Calculated properties

the gas-phase ion-pair formation e⁻ + Pt(MeCp)Me2(NH2) → Pt(MeCp)Me(NH2)⁺ + CH3⁻ + e⁻ was studied in PBE0-D3(BJ)//ωB97X-D3(BJ) (remark: not checked against measurements), where its thermochemical threshold energy at 0 K equals 8.06 eV.
Within r2SCAN+rVV10, a near-interface As dangling bond backed by Al, Ga and In (one each) in an Al2O3 on As-terminated In0.5Ga0.5As(001) stack (1.1 Å into the In0.5Ga0.5As from interface 1, the upper As-terminated (001) face of In0.5Ga0.5As against Al2O3, total charge 0, reaction: among the atoms of As• + NH3, a step that breaks As-As and N-H and forms As-H and As-N) (remark: one path at one site in one model; a more direct path may be much lower; not checked against measurements) is found to have an energy of the transition state relative to the neutral dangling bond alone and NH3 in the gas of 0.38 eV.
thermal ALD cycle Mo(CO)6/purge/O3/purge/H2/purge for Mo growth on Mo(111) (doses: 10 Pa for 2 s then 100 Pa for 10 s then 100 Pa for 10 s, with 5 s purges) was studied in a mean-field microkinetic model on r2SCAN+rVV10//rev-vdW-DF2 (worse than guessing on published processes) (remark: this model missed its lab check; the model has no sink for the precursor's carbon, so any that stays limits growth; saturation is unsure, as dense layers rebuild the surface; self-limited growth, with solid MoO2 favoured), where its net Mo growth per cycle (100 °C) equals 3.1 atoms/nm².
gaseous LaCl3(CO) (name: carbonyltrichlorolanthanum) was studied in ωB97M-V//ωB97X-D3(BJ), where its change in the cation's energy on relaxing from the neutral's geometry equals -1.13 eV and its change in the anion's energy on relaxing from the neutral's geometry equals -1.11 eV.
Within HSE06, the (Hf_{In}–F_{i}) defect complex in bixbyite diindium trioxide (most stable geometry for each charge state) (remark: not checked against measurements) is found to have a relaxation volume (charge 0) of 4.9 Å³, a slope of the formation energy with tensile biaxial strain in the (001) plane (charge 0, minimum over orientations) of -59 meV/%, a slope of the formation energy with tensile biaxial strain in the (001) plane (charge 0, maximum over orientations) of -49 meV/%, a slope of the formation energy with tensile strain under uniaxial stress along [110] (charge 0, minimum over orientations) of -42 meV/% and a slope of the formation energy with tensile strain under uniaxial stress along [110] (charge 0, maximum over orientations) of 4 meV/%.
a Ge dangling bond with mixed back-bonding (two Si, one Ge) near SiO2-covered relaxed Si0.5Ge0.5(001) (0.5 Å into the Si0.5Ge0.5 from interface 2, total charge 0, reaction: Ge-H + HF → Ge-F + H2) was studied in HISS (remark: one path at one site in one model; the products have a lower arrangement; not checked against measurements), where its energy of the final state relative to the neutral passivated site alone and HF in the gas equals 0.62 eV.
Within HSE06 on r2SCAN geometries, an O atom (bonded to 3 Ga; 3.34 Å from the defect) at interstitial H (charge -1; as H on metal; nearest metals Ga at 1.6 Å, In at 1.9 Å, Ga at 2.9 Å, In at 3.3 Å and Ga at 3.4 Å) in amorphous In-Ga-Zn oxide (In:Ga:Zn = 2:3:1) (remark: such values missed their lab check; a learned potential made the glass; usually not the lowest form at this charge; includes a lasting rearrangement of the glass) is found to have a quadrupole coupling C_Q of ¹⁷O of 6.61 MHz.
The reaction O-Ti(OMe)3* + H2O → O-Ti(OH)(OMe)2* + MeOH (co-reactant's ligand exchange; following O-H* + Ti(OMe)4 → O-Ti(OMe)3* + MeOH; the grafted Ti is bonded to one O and one OH of the surface) on α-cristobalite SiO2(101) surface with 4.9 single silanol groups/nm² (cell area 1.63 nm²) was studied in r2SCAN+rVV10 (remark: not checked against measurements), where its adsorption energy before reaction (negative if bound) equals -0.80 eV, its reaction energy (from the separated reactants to the separated products) equals 0.17 eV, its reaction energy (from the separated reactants to the separated products, at the best site found) equals 0.09 eV, its reaction energy (from the separated reactants to the adsorbed products, before desorption) equals -0.68 eV and its desorption energy of the gaseous product equals 0.85 eV.
Within transition-state theory with Eckart tunneling on PBE0-D3(BJ)//ωB97X-D3(BJ), the gas-phase abstraction Al(CH3CH(CH3)O)(CH3)2 + CF3 → Al(CH3CH(CH3)O)(CH2)(CH3) + CHF3 is found to have a log10 of the rate constant in cm³ molecule⁻¹ s⁻¹ (100 °C, high-pressure limit) of -17.8, a log10 of the rate constant in cm³ molecule⁻¹ s⁻¹ (200 °C, high-pressure limit) of -17.4, a log10 of the rate constant in cm³ molecule⁻¹ s⁻¹ (300 °C, high-pressure limit) of -17.0 and a log10 of the rate constant in cm³ molecule⁻¹ s⁻¹ (400 °C, high-pressure limit) of -16.8.
the elementary step N2H4* ⟶ NH2NH* + H* on a Ru(10-15) surface precovered with 4-isopropyltoluene at 0.6 nm⁻² (1.69 nm² cell, cymene: p-cymene) was studied in optB88-vdW//rev-vdW-DF2 (remark: the same calculation in rev-vdW-DF2 missed its lab check on clean surfaces' barriers; the search may have missed a lower arrangement of the layer; any barrier to entering the layer is left out), where its energy of the transition state relative to the gas-phase reactant equals -1.22 eV.
Br migration by the interstitial mechanism in anatase TiO2 (I41/amd) (path: the lowest for long-range travel, charge +1) was studied in HSE06 (remark: not checked against measurements), where its migration barrier equals 1.09 eV, its migration volume (positive if pressure raises the barrier) equals 1.9 Å³, its slope of the migration barrier with tensile biaxial strain in the (001) plane equals -109 meV/%, its slope of the migration barrier with tensile strain under uniaxial stress along [100] (minimum over orientations) equals -200 meV/% and its slope of the migration barrier with tensile strain under uniaxial stress along [100] (maximum over orientations) equals 114 meV/%.
Within r2SCAN, one impact of a neutral 25 eV Ar atom on fluorinated monoclinic HfO2(-111), with 18.3 F per nm² (incident at 75° from the normal, on a line that passes 0.66 Å from F 1.8 Å above the top and 1.29 Å from F 1.0 Å above the top, slab at 0 K, at the moment of the greatest force on the projectile) (remark: not checked against measurements; one trajectory, not a mean) is found to have a potential energy (relative to the slab at rest and the projectile far away) of 5.24 eV.